Simulation summary

Within GGA-PBE, CdCuAl$_{4}$O$_{8}$ (F$\bar{4}$3m, no. 216) (biaxially strained by +1% in the (001) plane) is found to have a DOS within ~0.4 eV of E$_{F}$ of 0.242 states/eV per atom, a spin polarization near E$_{F}$ of -76.31 %, a largest single-site spin moment (m$_{max}$) of 0.596 Bohr magnetons, a strain energy of 0.796 meV/atom and a mean biaxial stress (tension positive) of 1.461 GPa.